Simulation summary

With transition-state theory on RPBE//r2SCAN+rVV10, we obtain for the etch step CH3F(g) → CH3 (on 1 O) + F (on 1 In and 1 Zn) (CH3F breaking its C-F bond) on adsorbate-free amorphous InGaZnO4 (1.16 nm² supercell) (remark: not checked against measurements; one patch of a glass that a learned potential made) a log10 of the rate of crossing the barrier in s⁻¹ (from the gas at 1 Torr, per free site, 25 °C) of -27.5, a log10 of the rate of crossing the barrier in s⁻¹ (from the gas at 1 Torr, per free site, 250 °C) of -15.0, a log10 of the rate of crossing the barrier in s⁻¹ (from the gas at 1 Torr, per free site, 600 °C) of -8.1, a log10 of the rate constant of crossing the barrier in s⁻¹ (from the adsorbed state, 25 °C) of -20.6 and a log10 of the rate constant of crossing the barrier in s⁻¹ (from the adsorbed state, 250 °C) of -6.7.

With rev-vdW-DF2, we obtain for Ta(CH3C(CH2)(CH3)N) adsorbate on Al3Ta(110) with Al termination (remark: this method missed its lab check) a formation energy (against Ta(s), CH4(g), NH3(g) and H2(g)) of 3.54 eV.

With LAK on r2SCAN geometries, we obtain for an O atom (bonded to 1 Ga and 2 Zn at 1.82 to 1.99 Å) (the lower in coupling of 2 such) in non-crystalline Ga-Zn oxide of metal composition Ga:Zn = 2:1 (quenched structure 1, no defects) (remark: such values missed their lab check; a learned potential made the glass) a quadrupole coupling C_Q of ¹⁷O of -3.86 MHz.

With optB88-vdW on rev-vdW-DF2 geometries, we obtain for an ordered monolayer of the thiol C11H24OS (R-SH → RS* + H*, R = 11-hydroxyundecyl, H* on a surface anion) on bare (0001)-oriented α-Al2O3 substrate (packing density 3.41 molecules/nm², 2 per supercell) (remark: not checked against measurements) a reaction energy per molecule (from the uncoated surface and the gas, negative if favourable) of -2.80 eV.

With ωB97M-V//ωB97X-D3(BJ), we obtain for gaseous Nb(OH)4⁻ (anion of: tetrahydroxoniobium) a ground-state spin multiplicity of 1.

With r2SCAN+rVV10, we obtain for a C atom (in C6H16HfN2; bonded to 3 H and N; one of 2 alike) of the adsorbed product of the step O-H* + O-Hf(NEtMe)3* → (O)2Hf(NEtMe)2* + HNEtMe (earlier: Hf(NEtMe)4 binds at O-H and loses NEtMe as HNEtMe) on Si(100)-2×1 surface saturated with H–Si–Si–OH dimers, all oriented the same way within a row (surface coverage 0.85 nm⁻²) (remark: the product may have lower forms) a shortest bond length C-H of 1.09 Å, a longest bond length C-H of 1.10 Å, a bond length C-N of 1.45 Å and a height above the adsorbate-free surface's top heavy atom of 4.1 Å.

Calculations on B substituting for one Ru atom at a depth of 4.4 Å in Ru(10-11) with rev-vdW-DF2 (remark: this method missed its lab check on pure metals) yield a substitution energy (B taken from gaseous BH3 minus 3/2 H2, Ru returned to solid Ru) of 0.87 eV.

With r2SCAN with HSE06 band edges, we obtain for a Mn substitutional on Zr (MnZr) in ferroelectric orthorhombic zirconium(IV) oxide (remark: a lower state may be missing; a charge may not be stable; less sure for a partly filled d or f shell; the carriers may be the host's own; the host's gap may be too narrow; this method missed its lab check) a transition level above valence band (+3/+1) of 0.15 eV and a transition level below conduction band (+3/+1) of 5.35 eV.

Calculations on the gas-phase reaction Ni(EtCp)2 → Ni(EtCp)(CH3) + cyclo[C(CH2)CHCHCHCH] with r2SCAN-D4//PBE0-D3(BJ) (remark: the same calculation in ωB97M-V missed its lab check on main-group barriers; the saddle lies below the separated products; a bond opens before this saddle, over an unknown barrier) yield an activation enthalpy at 298 K (one step) of 246.9 kJ/mol.

Calculations on Mo(CH3NCH2)(N(CH3)2) adsorbed on Mo(321) with r2SCAN+rVV10//rev-vdW-DF2 (remark: the same calculation in rev-vdW-DF2 missed its lab check) yield a formation energy (against Mo(s), CH4(g), NH3(g) and H2(g)) of 1.51 eV.

With transition-state theory on r2SCAN+rVV10, we obtain for bis(ethylcyclopentadienyl)ruthenium adsorbed on a full inhibitor layer of aniline (bound by aniline → C6H6N* + ½ H2; 5.4 per nm²), less one molecule per cell, on Cu(111) (clean surface) (surface cell area 1.48 nm²) (remark: not checked against measurements; with estimated vibrations) a Arrhenius activation energy of molecular desorption (250 °C) of 0.56 eV, a log10 of the prefactor of molecular desorption in s⁻¹ (250 °C) of 18.2, a log10 of the rate constant of molecular desorption in s⁻¹ (150 °C) of 11.5 and a log10 of the rate constant of molecular desorption in s⁻¹ (250 °C) of 12.8.

Calculations on NiAl(110) slab, initially bare, with I surface coverage of 4.3 atoms per square nanometre (0.92 nm² supercell) with r2SCAN+rVV10 yield a number of broken back bonds in the cell of 0.0.

With ωB97M-V//r2SCAN+rVV10, we obtain for the reaction O-H* + Hf(MeCp)2Me2 → O-Hf(MeCp)2Me* + CH4 (Hf(MeCp)2Me2 = dimethylbis(methylcyclopentadienyl)hafnium) at a full inhibitor layer of (dimethylamino)trimethylsilane (bound by SiMe3(NMe2) + H* → SiC3H9* + C2H7N; 2.5 per nm²) on amorphous HfO2 with 6.7 OH per nm² (1.19 nm² cell) (remark: not checked against measurements; a surface atom is drawn up, over an unknown barrier; an unconfirmed saddle; one patch of a glass that a learned potential made) a transition-state energy (relative to the separated reactants) of 1.68 eV, an activation barrier (from the adsorbed state) of 2.57 eV and a shift of the transition-state energy by the inhibitor (inhibited less uninhibited surface, each at its best site) of 2.11 eV.

With RPBE//rev-vdW-DF2, we obtain for CH3CNHCH3 adsorbed on Ir(111) (remark: the same calculation in rev-vdW-DF2 missed its lab check) a formation energy (against CH4(g), NH3(g) and H2(g)) of 2.97 eV.

With r2SCAN-D4//ωB97X-D3(BJ), we obtain for gaseous AsH2 (name: arsenic dihydride) (remark: not checked against measurements) a vertical ionization energy of 9.66 eV, a vertical electron affinity of 1.14 eV, an adiabatic electron affinity of 1.16 eV and an anion vertical detachment energy of 1.15 eV.

Calculations on the etch step (*O)3TiF + HF(g) + H2O(g) → (*O)2TiF2···*OH + H2O(g) (HF adding across the Ti-O back bond, with H2O as the proton's relay; Ti in place of the reacting Si atom) on α-cristobalite SiO2(101) with 4.9 single silanols per nm² (1.63 nm² cell) with r2SCAN+rVV10 (remark: not checked against measurements) yield a reaction energy (from the separated reactants to the separated products) of -0.73 eV, a reaction energy (from the separated reactants to the separated products, at the best site found) of -1.00 eV and a reaction energy (from the separated reactants to the adsorbed products, before desorption) of -1.58 eV.

Calculations on (Li, Ti)-codoped w-GaN with Li on 4.17% and Ti on 8.33% of cation sites (0 GPa, Ga42Ti4Li2N48 quasirandom supercell, single configuration, one polar domain) with r2SCAN+rVV10 (remark: not checked against measurements) yield an elastic constant C11 of 330 GPa, an elastic constant C12 of 131 GPa, an elastic constant C13 of 103 GPa, an elastic constant C33 of 355 GPa and an elastic constant C44 of 88 GPa.

With rev-vdW-DF2, we obtain for solid B3N3H12 (SMILES [BH2-]1[NH2+][BH2-][NH2+][BH2-][NH2+]1) (molecular crystal, space group Pbcm, 4 formula units per primitive cell) (remark: this method missed its lab check on differences between like compounds) a change in zero-point energy on sublimation of -4.5 kJ/mol.

With PBE0-D3(BJ)//ωB97X-D3(BJ), we obtain for the gas-phase dissociation cod → C8H11 (SMILES [CH]1/C=C\CC/C=C\C1) + H (parent molecule: 1,5-cyclooctadiene) (remark: not checked against measurements) a bond dissociation energy at 0 K of 3.41 eV.

Calculations on a Zn atom (neighbours O at 1.91, 1.94, 1.98 and 2.04 Å; nearest metal Ga at 3.11 Å) in non-crystalline Ga-Zn oxide of metal composition Ga:Zn = 5:1 (quenched structure 1, no defects) with r2SCAN (remark: not checked against measurements; a learned potential made the glass) yield an initial-state Zn 1s binding-energy shift (relative to its element's mean in the defect-free film) of -0.31 eV.

Calculations on the gas-phase dissociative ionization e⁻ + PtH2 → PtH⁺ + H + 2 e⁻ with PBE0-D3(BJ)//ωB97X-D3(BJ) (remark: not checked against measurements) yield a thermochemical threshold energy at 0 K of 12.37 eV.

Calculations on gaseous AsH2(SH) (name: (sulfanyl)arsine) with ωB97M-V//ωB97X-D3(BJ) yield a change in the cation's energy on relaxing from the neutral's geometry of -0.55 eV.

Calculations on the step TiI* + H* → Ti* + HI* on the N/Ti-terminated TiN(100) surface with optB88-vdW//rev-vdW-DF2 (remark: the same calculation in rev-vdW-DF2 missed its lab check; no saddle, and the path may rise further; the top lies below the separated reactants or products) yield an energy of the proposed path's top above the separately adsorbed reactants of 2.00 eV.

Calculations on the recoil ejection of Si from the surface of Si3N4 (amorphous, rearranged, with NH2 and NH) (PKA: Si with 4 Si–N bonds to the surface, depth from topmost atom: 3.29 Å, E_PKA = 19.35 eV, direction: outward normal, cell: 1.16 nm², temperature: 0 K, one trajectory) with r2SCAN molecular dynamics (remark: a learned potential made the glass) yield a kinetic energy of the Si along the normal (at 46.57 fs) of 3.13 eV, a kinetic energy of the Si along the normal (at 58.57 fs) of 1.99 eV, a kinetic energy of the Si along the normal (at 73.53 fs) of 1.49 eV and a kinetic energy of the Si along the normal (at 89.9 fs) of 1.31 eV.